First-principles data

DFT (r2SCAN) predicts that K2 N2 O5 [P-1] has an energy of the self-trapped hole level above the valence band maximum of 3.00 eV and a hole self-trapping energy of 1.44 eV.

DFT (r2SCAN) gives Cu1 K1 Li1 O4 P1 [P2_12_12] an energy of the self-trapped hole level above the valence band maximum of 2.52 eV and a hole self-trapping energy of 1.37 eV.

DFT (r2SCAN) predicts that sodium magnesium aluminum hydride (NaMgAlH6) [P-31c] has an energy of the self-trapped hole level above the valence band maximum of 2.00 eV and a hole self-trapping energy of 0.63 eV.

DFT (r2SCAN) gives Ce4 O13 Sr4 [Pm] an energy of the self-trapped hole level above the valence band maximum of 1.93 eV and a hole self-trapping energy of 0.78 eV.

DFT (r2SCAN) predicts that Cd2 F9 H6 N3 Zn4 [Cmc2_1] has an energy of the self-trapped hole level above the valence band maximum of 2.41 eV and a hole self-trapping energy of 1.01 eV.

DFT (r2SCAN) predicts that barium molybdenum oxide (Ba3Mo2O9) [R-3c] has an energy of the self-trapped hole level above the valence band maximum of 2.12 eV and a hole self-trapping energy of 0.80 eV.

r2SCAN+rVV10 gives C4H4I2 [P-1] an energy of the self-trapped hole level above the valence band maximum of 0.19 eV and a hole self-trapping energy of 0.03 eV.

DFT (r2SCAN) predicts that indium aluminum chloride (InAlCl4) [P2_12_12_1] has an energy of the self-trapped hole level above the valence band maximum of 2.41 eV and a hole self-trapping energy of 1.01 eV.

DFT (r2SCAN) gives barium thulium oxide (BaTm2O4) [Pnma] an energy of the self-trapped hole level above the valence band maximum of 1.47 eV and a hole self-trapping energy of 0.44 eV.

DFT (r2SCAN) predicts that Ga1 Li1 O13 Sn2 Ta2 Zr1 [C222_1] has an energy of the self-trapped hole level above the valence band maximum of 2.10 eV and a hole self-trapping energy of 0.90 eV.

DFT (r2SCAN) predicts that Rb2BrClF8 [Immm] has an energy of the self-trapped hole level above the valence band maximum of 3.13 eV and a hole self-trapping energy of 1.19 eV.

DFT (r2SCAN) predicts that Cs2AgAlF6 [Fm-3m] has an energy of the self-trapped hole level above the valence band maximum of 3.93 eV and a hole self-trapping energy of 1.84 eV.

DFT (r2SCAN) gives As3 In1 O9 [P-1] an energy of the self-trapped hole level above the valence band maximum of 2.44 eV and a hole self-trapping energy of 1.03 eV.

r2SCAN+rVV10 gives KNa(HNO3)4(NO3)2 [P1] an energy of the self-trapped hole level above the valence band maximum of 2.89 eV and a hole self-trapping energy of 1.53 eV.

DFT (r2SCAN) gives Ga2 Mg1 N4 Si1 [I-42m] an energy of the self-trapped hole level above the valence band maximum of 0.70 eV and a hole self-trapping energy of 0.11 eV.

DFT (r2SCAN) gives α-gallium(III) oxide an energy of the self-trapped hole level above the valence band maximum of 1.80 eV and a hole self-trapping energy of 0.56 eV.

DFT (r2SCAN) predicts that Ca2Sc2O5 [Pbam] has an energy of the self-trapped hole level above the valence band maximum of 1.47 eV and a hole self-trapping energy of 0.47 eV.

DFT (r2SCAN) predicts that MgZnAl4O8 [R3m] has an energy of the self-trapped hole level above the valence band maximum of 1.29 eV and a hole self-trapping energy of 0.49 eV.

DFT (r2SCAN) predicts that Na3Bi(BO3)2 [P21/c] has an energy of the self-trapped hole level above the valence band maximum of 2.62 eV and a hole self-trapping energy of 0.96 eV.

r2SCAN+rVV10 predicts that F7 Ge2 Nb1 O1 [P2_1] has an energy of the self-trapped hole level above the valence band maximum of 2.93 eV and a hole self-trapping energy of 1.36 eV.

DFT (r2SCAN) predicts that cadmium phosphite [R-3] has an energy of the self-trapped hole level above the valence band maximum of 2.16 eV and a hole self-trapping energy of 0.77 eV.

DFT (r2SCAN) predicts that copper tantalum oxide (Cu2Ta4O11) [C2/c] has an energy of the self-trapped hole level above the valence band maximum of 0.40 eV and a hole self-trapping energy of 0.11 eV.

DFT (r2SCAN) predicts that RbNaGe2O5 [P21/c] has an energy of the self-trapped hole level above the valence band maximum of 2.25 eV and a hole self-trapping energy of 1.00 eV.

DFT (r2SCAN) predicts that As1 Dy15 O24 [P1] has an energy of the self-trapped hole level above the valence band maximum of 2.31 eV and a hole self-trapping energy of 0.97 eV.

DFT (r2SCAN) gives Ga2 Ge1 Li2 O8 Ti1 [P222_1] an energy of the self-trapped hole level above the valence band maximum of 1.95 eV and a hole self-trapping energy of 0.77 eV.

r2SCAN+rVV10 gives F6 Ge1 Ti1 [P-1] an energy of the self-trapped hole level above the valence band maximum of 3.13 eV and a hole self-trapping energy of 1.51 eV.

DFT (r2SCAN) predicts that lithium niobium oxide (Li7NbO6) [R3] has an energy of the self-trapped hole level above the valence band maximum of 2.35 eV and a hole self-trapping energy of 0.87 eV.

DFT (r2SCAN) gives strontium tellurite [P2_1/c] an energy of the self-trapped hole level above the valence band maximum of 1.76 eV and a hole self-trapping energy of 0.63 eV.

DFT (r2SCAN) predicts that CTAS (CTAS) has an energy of the self-trapped hole level above the valence band maximum of 2.77 eV and a hole self-trapping energy of 1.21 eV.

DFT (r2SCAN) predicts that hafnium titanium oxide (Hf7TiO16) [P-1] has an energy of the self-trapped hole level above the valence band maximum of 1.25 eV and a hole self-trapping energy of 0.36 eV.

DFT (r2SCAN) gives Be1 Na2 Se4 Si1 [C2/c] an energy of the self-trapped hole level above the valence band maximum of 1.46 eV and a hole self-trapping energy of 0.53 eV.

r2SCAN+rVV10 gives Na2Si25C24H15I [P1] an energy of the self-trapped hole level above the valence band maximum of 1.64 eV and a hole self-trapping energy of 0.81 eV.